Simulation summary

With PW91, we obtain for ScGaAs2 in P3m1 an effective mass of electrons of 0.10 mₑ.

Calculations on ordered Cd₀.₅Hg₀.₅Cl₂ in #115 with PBE+D3(BJ) yield an effective mass of electrons of 0.30 mₑ.

Calculations on a sheet of cadmium lead oxide CdPbO₂ (+2% equibiaxial in-plane strain) with DFT-PBEsol yield an effective mass of electrons of 0.65 mₑ.

With DFT-PBE, we obtain for H6 La1 O6 Y1 in #174 ((0001)-plane biaxial strain: +2.4%, cell clamped out of plane) an effective mass of electrons of 0.52 mₑ.

With DFT-PBEsol, we obtain for Sr2HfTiO6 in I4/m (remark: doubtful) an effective mass of electrons of 0.77 mₑ.

Calculations on Ge1 Hf1 O4 in #4 with AM05 yield an effective mass of electrons of 0.77 mₑ.

Calculations on Al3 As1 P2 in #156 with DFT (LDA) yield an effective mass of electrons of 0.31 mₑ.

With vdW-DF, we obtain for a sheet of Mg2GeSe6S an effective mass of electrons of 0.40 mₑ.

With DFT-r2SCAN, we obtain for a sheet of indium gallium telluride InGa₅Te₆ (+2.4% equibiaxial in-plane strain) an effective mass of electrons of 0.23 mₑ.

With MS2, we obtain for chalcopyrite MgSiAs₂ an effective mass of electrons of 0.35 mₑ.

Calculations on the lanthanum yttrium aluminum oxide LaYAl₂O₆ in #123 with RPBE yield an effective mass of electrons of 0.55 mₑ.

With DFT-r2SCAN, we obtain for GeZrO3 in Amm2 (on the lattice of GeSnO3) an effective mass of electrons of 0.53 mₑ.